DFT results

Compound; Symmetry; System; Functional; Remark; Result
gaseous ZnEt2(thf); -; name: diethyl(tetrahydrofuran)zinc; r²SCAN-D4//ωB97X-D3(BJ); "not checked against measurements; the ion is at best metastable"; vertical photodetachment energy of the anion (loosely associated fragments) 0.42 eV
B substituting for Si at the (011) twin boundary in MnP-type NiSi; -; 3.01 solute atoms per nm²; PBEsol + Landauer transport; "the same calculation in r2SCAN missed its lab check on pure metals' clean boundaries; may not be converged"; "added area-specific resistance vs. the undoped boundary 0.070 fΩ m²; specific resistance (resistance × area) 1.85 fΩ m²; mean electron reflection probability 51.3 %; Landauer G/A 0.2777 ×10¹⁵ S/m²"
Sc; P63/mmc; γ-line for a rigid shift of 1/3[-1-123] on the (11-22) plane; r2SCAN meta-GGA; not checked against measurements; "unstable stacking energy, atoms relaxed only perpendicular to the fault plane 856 mJ/m²; position of the unstable stacking fault as a fraction of the slip vector (normal relaxation only) 0.69; theoretical shear strength from the maximum slope of the γ-surface slip path, with relaxation only perpendicular to the slip plane 7.89 GPa"
the gas-phase dissociation GeH2(AsH3)⁺ → GeH2 + AsH3⁺; -; -; ωB97M-V//ωB97X-D3(BJ); not checked against measurements; ΔE_diss(0 K) 2.66 eV
Ni_2/c-TaN(100) (clean surface, distorted cubic substrate); -; energetically preferred flat adsorption geometry; DFT (PBEsol); a soft, vacancy-free slab, unlike the real crystal; "smallest Ni-Ni separation within the cluster 2.33 Å; distance to the nearest surface N atom 1.80 Å; net atomic charge summed over the cluster, Bader method -0.33 e; Hirshfeld-partitioned net spin moment on the supported cluster 0.0 Bohr magnetons; cluster/support interaction energy with the isolated cluster kept at its adsorbed geometry (positive for attraction) 5.94 eV"
Nb2B3 (niobium boride); Cmcm; -; r2SCAN meta-GGA; not checked against measurements; "spin-summed Fermi surface area 28.3 Å⁻²; average Fermi velocity 7.07 ×10⁵ m/s; g(EF), electronic density of states per atom at the Fermi level 0.271 states/(eV atom)"
wurtzite AlN; -; Mo dopant on an Al site, dopant-favourable growth limit, (Δμ_Mo, Δμ_Al) = (0, -2.17) eV with respect to the elements; r²SCAN with HSE06 band edges; not checked against measurements; "charge-state +2 formation energy (EF at the VB maximum) -2.14 eV; charge-state +1 formation energy (EF at the VB maximum) -0.34 eV; charge-state 0 formation energy (EF at the VB maximum) 3.60 eV; charge-state -1 formation energy (EF at the VB maximum) 8.03 eV; charge-state -2 formation energy (EF at the VB maximum) 13.19 eV; ΔHf (EF = E_VBM + Eg/2) 2.46 eV"
the reaction CH3CC* → CH3C* + C* on Al-terminated γ-TiAl(110); -; -; rev-vdW-DF2; this method missed its lab check; activation energy (Ea) relative to the adsorbed reactant state 1.20 eV
gaseous V(OMe)3; -; name: trimethoxovanadium; ωB97X-D3(BJ); -; "smallest vanadium–oxygen internuclear separation (central atom to ligand) 1.767 Å; longest center-to-ligand V–O distance 1.806 Å; smallest O–V–O bond angle 115 degrees; largest O–V–O bond angle 130 degrees"
pristine iridium (111) substrate; -; O atom (bonded to C) of intact adsorbed CoCp(CO)2, adsorption density 0.98 nm⁻²; PBEsol ΔSCF on r²SCAN+rVV10 geometries; "its lab check passed, but had no case like this; partly dissociated, with a bond stretched by over 18%; at best metastable, as a reacted form is lower"; O 1s BE (vs. EF, one-point calibration to experiment) 531.27 eV
electron-induced dipolar dissociation (DD) of an isolated Hf(NCO) molecule into Hf⁺ and [NCO]⁻; -; -; PBE0-D3(BJ)//ωB97X-D3(BJ); "not checked against measurements; an atom's spin-orbit lowering may be too small"; thermochemical onset at 0 K 8.40 eV
4H-CSi; P63mc; defect pair of the N interstitial and a N dopant on a C site, 4H polytype, charge +1, spin 1/2, on the quasi-cubic site of C, about Cs symmetry, nucleus: C with 4 Si at 1.86 to 1.89 Å, 2.83 Å from the atom with the most spin, mean of 2 alike; r²SCAN on HSE06 geometries; in a test radical the isotropic part was over 25% off the all-electron value; "¹³C Fermi contact term a 16.0 MHz; b(¹³C) (where A∥ = a + 2b) 2.85 MHz"
gas-phase dissociative electron attachment e⁻ + AlMe3(OMe2) → AlMe2(OMe2) + CH3⁻; -; -; r²SCAN-D4//ωB97X-D3(BJ); not checked against measurements; thermochemical onset at 0 K 3.52 eV
amorphous In-Ga-Zn oxide (In:Ga:Zn = 4:2:3); -; "O atom (neighbours Ga at 1.90 Å (which has 3 O), In at 2.07 Å (5 O), In at 2.33 Å (6 O), In at 2.40 Å (5 O); 2.42 Å from the defect) at an O vacancy (charge 0; the missing O was bonded to 2 In and 1 Ga; nearest metals Ga at 1.6 Å, In at 1.8 Å, In at 1.9 Å, In at 3.1 Å and Ga at 3.3 Å)"; r²SCAN with a full core hole; "such values missed their lab check; a learned potential made the glass"; "O K-edge XAS onset shift vs. the same atom in the defect-free structure -0.48 eV; O K-edge NEXAFS centroid shift referenced to the same atom without the defect -0.19 eV"
gas-phase ion-pair formation e⁻ + C5Me5H → C9H13⁺ (SMILES CC1=C(C)C(C)=C(C)[CH]1) + CH3⁻ + e⁻; -; parent molecule: pentamethylcyclopentadiene; r²SCAN-D4//ωB97X-D3(BJ); "not checked against measurements; a ground state's spin is unsure"; thermochemical onset at 0 K 9.54 eV
first transition state in the aqueous cleavage of the Zr-O bond of Zr(OH)3-OZr(OH)3 (a cluster model of ZrO2) by two HF; -; "3 further explicit waters, etchant at 1 mol/L, its parts already together, a path on which the metal first binds the new group; at this point: Zr-F forms and H transfer"; ωB97M-V/SMD//B3LYP-D4; -; "Zr(central)–O(leaving) Wiberg index 0.65; IAO charge on the central Zr atom 1.78 e; IAO atomic charge on the departing O atom -0.83 e; WBI(Zr–F, forming) 0.10"